First-principles data

When YSc2InN4 in P2/m is calculated with HSEsol, the calculated largest energy gap near the Fermi level is 1.786 eV and the calculated energy gap between occupied and unoccupied states is 1.786 eV.
Measurements on SiO2 (P3121) find a band gap of 9.0 eV (quartz, approximate). When quartz (silicon dioxide) in P3121 is calculated with DFT (LDA), the calculated largest energy gap near the Fermi level is 5.715 eV and the calculated energy gap between occupied and unoccupied states is 5.715 eV.
In the lab, Zn0.8Mg0.2O (alloy, wurtzite, P63mc) shows an optical gap of 3.75 eV (film, 300 K, nominal composition, Mg fraction 0.1725 by EDX, Tauc plot of absorption). When neutral Mg on the Zn site in MgZn4O5 in I-4 (supercell size: 30 atoms) is calculated with DFT (PBE), the calculated largest energy gap near the Fermi level is 1.501 eV and the calculated energy gap between occupied and unoccupied states is 1.501 eV.
In the lab, Al0.40Ga0.60As (alloy, F-43m) shows a band gap of 1.92 eV (film, 296 K, band-edge photoluminescence peak energy, composition by AES). When neutral Ga on the As site (site 1 of 5) in Ga3Al2As5 in R3m (supercell size: 40 atoms) is calculated with HSE06+D3(BJ)-ATM, the calculated largest energy gap near the Fermi level is 0.612 eV and the calculated energy gap between occupied and unoccupied states is 0.000 eV.